Task: estimate the rev-vdW-DF2 result for the surface reaction WOCl4* + SiI3* ⟶ WOCl3* + SiClI3* on the Si-terminated tetragonal WSi2(112) slab (remark: this method puts whole depositions too far uphill; the surface itself rearranges; an adsorbate has partly split).
Answer: reaction energy E_rxn, non-interacting separate adsorbates -0.01 eV

Task: estimate the r2SCAN+rVV10//rev-vdW-DF2 result for the Langmuir–Hinshelwood step SiCl* + H* → HCl* + Si* on Si-terminated CoSi2(111) (remark: not checked against measurements).
Answer: reaction energy E_rxn, non-interacting separate adsorbates 1.76 eV